Computed values

Formula	Space group	Case	Functional	Remark	Result
NiAu2CuSn4	C2/m	-	HISS	-	atomic volume 19.8 Å³/atom
trigonal Ge2Te3	P-31m, No. 162	+1.5% uniaxial strain along [0001], other dimensions held	r2SCAN+rVV10	-	nearest-neighbor distance averaged over all atoms 2.619 Å; shortest Ge nearest-neighbour distance 2.419 Å; longest Ge bond length in the first coordination shell 2.935 Å
rhombohedral Ti3NiTe6	R-3, No. 148	-	DFT-r2SCAN	-	ΔHf -0.70 eV atom⁻¹
tetragonal YFe2Ge2	I4/mmm, No. 139	+1.5% biaxial strain in the (001) plane	DFT-PBEsol	doubtful	magnetic moment 0.07 Bohr magnetons per atom